1. m-ZrO2, Re substitutional on Zr, spin-polarized, total moment 0 μB at charge state -3 and 1 μB at charge state -4, not the lowest-energy structure but a metastable one at charge state -3: HSE06 hybrid DFT (remark: one charge is never the lowest (negative U)) transition level (−4/−3) above E_v 4.16 eV, transition level (−4/−3) below E_c 1.13 eV
2. monoclinic HfZrO4 [Pc, No. 7], O monovacancy next to a F substitutional on O, ordered alloy, lowest-energy configuration for each charge state: DD-r2SCAN (remark: its two charges lie on unlike sites or axes; not checked against measurements) transition level (−3/0) above E_v 5.55 eV, d(E_T − E_V)/dp, 0/-3 level 16 meV/GPa, d[E_C − ε(0/-3)]/dP -2 meV/GPa
3. zinc-blende AlP [F-43m], Cr on Al's site: r2SCAN with HSE06 band edges (remark: less sure for a partly filled d or f shell; this method missed its lab check) donor level (0/+1) above E_v 0.85 eV, donor level (0/+1) below E_c 1.43 eV, acceptor level (−1/0) above E_v 1.66 eV, acceptor level (−1/0) below E_c 0.62 eV
4. baddeleyite-type HfO2, O monovacancy next to an In substitutional on Hf, O site surrounded by 3 Hf atoms averaging 2.08 Å away, m_tot(q = +2) = 1 μB, m_tot(q = +1) = 0 μB: DD-r2SCAN (remark: the host itself traps this carrier about as well) double donor level (+1/+2) above E_v 0.70 eV, double donor level (+1/+2) below E_c 5.88 eV